First-principles data

Task: estimate the HSE12s result for LuZn2SbO6 (space group R3).
Answer: calculated bandgap energy 4.48 eV